C10H8Cl2AgI2N2 (P-1), (001) biaxial strain, ε∥ = -3.6%, ε⊥ = 0 by v2-sregTM => computed energy band gap 0.00 eV
Ta4MoSi3 (I4/mcm) by mBEEF => computed energy band gap 0.00 eV
NaCdCl3 (R-3), fixed NaCdBr3 cell by HSE06 => computed energy band gap 4.81 eV
ScMn2Ge4 (I4/mmm) by HISS => computed energy band gap 0.00 eV
In2Ga3Al3As8 (P3m1), (10-10) biaxial strain, ε∥ = -2.4%, ε⊥ = 0 by HSE06 => computed energy band gap 1.18 eV
Zr2Ti2Cr3N7 (R3m) by r2SCAN => computed energy band gap 0.00 eV
chalcopyrite cadmium silicon arsenide by revM06 => computed energy band gap 2.79 eV; vs experiment: band gap 1.6 eV
Pb2AlTaO6 (Fm-3m) by DD-r2SCANH => computed energy band gap 4.17 eV
Nb3Hf2Ta3C8 (P2/m) by PBEsol => computed energy band gap 0.00 eV
CoAuCu4Sn6 (P-3m1) by HSE06 => computed energy band gap 0.00 eV
PtAu2AgIn2 (R3m), P = 6 GPa by HSE06 => computed energy band gap 0.00 eV
ordered Cd0.5Zn0.5S (Pna2_1) by r2SCAN => computed energy band gap 2.07 eV